Computed values

Compound & Symmetry & Theory & Result \\
\hline
N$_{2}$UV & No. 62 & r2SCAN meta-GGA & N 2p orbital occupancy per atom 3.8; band center ε_2p − E$_{F}$ of occupied N states -4.89 eV \\
IrMgPtZr & No. 119 & r2SCAN meta-GGA & plasma energy 5.00 eV; Fermi-surface rms average of v$_{F}$ 7.93 ×10⁵ m/s; ρ$_{0}$ × λ 15.8 ×10⁻¹⁶ Ω m²; ω$_{p}$,min 2.27 eV; ω$_{p}$,max 8.04 eV; resistivity–mean free path product along the best axis 6.20 ×10⁻¹⁶ Ω m² \\
Fe$_{3}$Ga$_{2}$Ni$_{3}$ & No. 47 & r2SCAN meta-GGA & relative change in magnetic moment per unit volumetric strain, (dM/M)/(dV/V) 0.56; bulk modulus 177 GPa \\
F$_{6}$MnRb$_{2}$ & No. 186 & r²SCAN+U & mean Mn spin magnetic moment including the spin polarization it induces 3 Bohr magnetons \\